WC (P-6m2), Zr migration by the vacancy mechanism, on W's site, paired with a vacancy of W; PBEsol on r2SCAN geometries (remark: not checked against measurements; activation energies built on it missed their lab check); activation energy for migration within the (001) plane: 3.98 eV; upper bound on the 3D migration barrier: 3.98 eV; highest saddle-point energy for solute jumps, relative to the most stable solute–vacancy pair: 2.02 eV